Simulation summary

r2SCAN meta-GGA gives an O atom (bonded to 2 In and 2 Zn; to 2 In and 1 Zn without the defect; 2.45 Å from the defect) at an O vacancy holding two H (charge 0; as one H on metal and a hydroxyl; the missing O was bonded to 3 In; nearest metals In at 2.0 Å, In at 2.1 Å, In at 2.3 Å, Zn at 3.0 Å and Zn at 3.2 Å) in amorphous InGaZnO4 (remark: such values missed their lab check; a learned potential made the glass; it may ionize in a larger cell; includes a lasting rearrangement of the glass) a ¹⁷O C_Q of -2.49 MHz and an electric field gradient asymmetry parameter of 0.71. ωB97M-V/SMD//B3LYP-D4 predicts that hydrolytic cleavage of the silicon–oxygen bond of the SiO₂ model compound SiF₃-OSiH₃ facilitated by aqueous HF (3 further explicit waters, etchant at 1 mol/L, associative path) (remark: this method missed its lab check) has a Gibbs free energy of the fourth transition state (Si-O bond cleavage) relative to the separated reactants at 25 °C of 43.6 kJ/mol and a ΔG_PC relative to isolated reactants (T = 25 °C) of 26.8 kJ/mol. HSE06 on r2SCAN+rVV10 geometries predicts that 2H-WS₂ (P63/mmc) doped on the S site to Br/(Br + S) = 6.25% (2.3×10²¹ cm⁻³) (bulk layered crystal, periodic array of neutral dopants, at the undoped r2SCAN+rVV10 lattice, no spin-orbit coupling) (remark: this method missed its lab check) has a calculated bandgap shift upon doping, measured between the host-like band edges of -0.292 eV. r2SCAN ΔSCF on r2SCAN+rVV10 geometries gives a C atom (bonded to 3 H and Pt) of intact adsorbed Pt(MeCp)Me3 on clean Mo(110) surface (coverage 0.89 per nm²) (remark: its lab check passed, but had no case like this; partly dissociated, with a bond stretched by over 18%) a C 1s core-level binding energy relative to E_F (calibrated against one experimental peak) of 283.38 eV. PBE0-D3(BJ)//ωB97X-D3(BJ) predicts that the gas-phase dissociative ionization e⁻ + VCl3(OEt) → VCl2(OEt) + Cl⁺ + 2 e⁻ (remark: not checked against measurements) has a thermodynamic threshold (T = 0 K) of 16.10 eV. ωB97M-V//ωB97X-D3(BJ) gives the gas-phase dissociation AlMe2(OCH2CF3)⁺ (rearranged) → AlMe2⁺ + OCH2CF3 (remark: not checked against measurements) a D(0 K) of 2.38 eV. ωB97X-D3(BJ) predicts that gaseous TiCl3(OPh) (name: trichloro(phenoxo)titanium) has a Ti–Cl distance (center to ligand) of 2.180 Å, a Ti–O interatomic distance of 1.729 Å, an angle subtended at Ti by two Cl atoms of 110 deg, a Cl-Ti-O bond angle (min.) of 108 deg and a largest ∠Cl–Ti–O of 109 deg. LAK predicts that rocksalt tantalum carbide (Fm3̄m, no. 225) (r2SCAN structure) has a resistivity–mean free path product, constant-λ approximation of 6.96 ×10⁻¹⁶ Ω m².